DFT results

PBEsol run on C15 Al2Lu finished: D(E) averaged from about 0.2 eV below to about 0.2 eV above EF = 0.619 states/eV per atom, arithmetic mean of the Voigt and Reuss shear moduli = 67.13 GPa, Young's modulus E in the Hill approximation = 161.0 GPa, C11 = 192.1 GPa, C12 = 37.81 GPa, C44 = 61.19 GPa
MACE-MPA-0 (machine-learned potential) run on ordered W0.5Mo0.5O2 (P2/c) (remark: doubtful: it relaxed to a cell whose proportions differ from the given one's by over 8%) finished: B0 = 182 GPa
PBEsol run on MoW2S9 (Cmmm), at 3 GPa finished: unit-cell edge length a = 8.911 Å, cell length b = 15.42 Å, lattice constant c = 4.585 Å, mass per unit volume = 3.965 g/cm3, mean nearest-neighbour (NN) spacing = 2.298 Å, minimum first-shell coordination distance d_min of W = 2.293 Å
HSE06 run on ordered Hg0.5Zn0.5S0.5Te0.5 (P3m1), under biaxial strain of +0.75% in the (0001) plane finished: calculated band gap = 0.59 eV
r2SCAN+D3(BJ) run on Rb2AgSbCl6 (Fm-3m), +2.4% biaxial strain in the (111) plane finished: hole eff. mass (directional harmonic avg.) = 0.401 m_0
PBE run on TiC2 (P6/mmm) (remark: doubtful) finished: orientationally averaged unscreened plasma frequency = 5.719 eV, ħω_p,ab = 6.092 eV, c-axis unscreened plasma energy = 4.890 eV
rev-vdW-DF2 run on MoTiSeTe3 (P3m1), -4.5% strain along the [11-20] axis, no transverse cell relaxation finished: calculated band gap = 0.00 eV
r²SCAN run on Ti3NbGe4Si4 (C2) finished: average nearest-neighbor distance at the 10-coordinate Nb site = 2.742 Å
LAK run on rocksalt VO (remark: not the ground state; doubtful) finished: calculated band gap = 0.00 eV
HSE06@PBE run on CsBr2Cl (P4/mmm) (remark: doubtful: the step to a band edge, which was taken from another method's bands, may not hold here) finished: calculated min. direct gap = 2.883 eV
PBE run on MgCl2 (P4_2/mnm), under biaxial strain of -2% in the (001) plane finished: me* = 0.37 m_0
PBE+D3(BJ) run on ScSbSe3 (R3m) finished: me* = 0.76 m_0